First-principles data

Within PET-MAD-S 1.6 (machine-learned potential), Cu4Cl3Br in P3m1 (+1.2% uniaxial strain along [1-100]) is found to have a V/N of 20 Å^3/atom. monoclinic PZT 60/40 in Cm, monoclinic (uniaxial strain ∥ [100]: +1%) was studied in DFT-PBEsol, where its V/N equals 14 Å^3/atom.